Calculated properties

When gaseous SnH2(PH3) (name: dihydrido(phosphine)tin) is calculated with binary-encounter-Bethe (BEB) theory on Hartree-Fock orbitals with an ωB97M-V threshold (remark: not checked against measurements), the Maxwellian-averaged ionization rate coefficient at an electron temperature of 2 eV is 9.7e-16 m³/s, the Maxwellian-averaged ionization rate coefficient at an electron temperature of 3 eV is 5.4e-15 m³/s, the Maxwellian-averaged ionization rate coefficient at an electron temperature of 5 eV is 2.5e-14 m³/s and the Maxwellian-averaged ionization rate coefficient at an electron temperature of 10 eV is 1e-13 m³/s.

We ran binary-encounter-Bethe (BEB) theory on Hartree-Fock orbitals with an ωB97M-V threshold on gaseous YCl3 (name: yttrium trichloride) (remark: not checked against measurements; Hartree-Fock's electronic state may differ from DFT's) and found that its Maxwellian-averaged ionization rate coefficient at an electron temperature of 2 eV is 2.1e-16 m³/s, its Maxwellian-averaged ionization rate coefficient at an electron temperature of 3 eV is 2.2e-15 m³/s, its Maxwellian-averaged ionization rate coefficient at an electron temperature of 5 eV is 1.7e-14 m³/s and its Maxwellian-averaged ionization rate coefficient at an electron temperature of 10 eV is 9.2e-14 m³/s.

When gaseous AsO2I (name: iododioxoarsenic) is calculated with binary-encounter-Bethe (BEB) theory on Hartree-Fock orbitals with an ωB97M-V threshold (remark: not checked against measurements), the Maxwellian-averaged ionization rate coefficient at an electron temperature of 2 eV is 1.6e-16 m³/s, the Maxwellian-averaged ionization rate coefficient at an electron temperature of 3 eV is 1.6e-15 m³/s, the Maxwellian-averaged ionization rate coefficient at an electron temperature of 5 eV is 1.2e-14 m³/s and the Maxwellian-averaged ionization rate coefficient at an electron temperature of 10 eV is 6.4e-14 m³/s.

When gaseous ZnF2 (name: zinc difluoride) is calculated with binary-encounter-Bethe (BEB) theory on Hartree-Fock orbitals with an ωB97M-V threshold (remark: not checked against measurements), the Maxwellian-averaged ionization rate coefficient at an electron temperature of 2 eV is 1.5e-17 m³/s, the Maxwellian-averaged ionization rate coefficient at an electron temperature of 3 eV is 2.4e-16 m³/s, the Maxwellian-averaged ionization rate coefficient at an electron temperature of 5 eV is 2.5e-15 m³/s and the Maxwellian-averaged ionization rate coefficient at an electron temperature of 10 eV is 2e-14 m³/s.